Simulation summary

Within r²SCAN, MgTiPd (P4/nmm) is found to have an a-axis lattice constant of 3.160 Å and a lattice parameter c of 10.07 Å. A Pb atom occupying a Ti lattice site (next to 6 N) in Ti5Al2CN2 (R-3m) (1 out of 20) was studied in r²SCAN, where its ΔE_sub equals 9.84 eV.